Calculated properties

Q: What does r2SCAN+D3(BJ) give for C2H2Cl4 in P21/c (under 0.5 GPa pressure) (remark: without LO-TO splitting)?
A: The highest Γ-point phonon frequency is 3112 1/cm.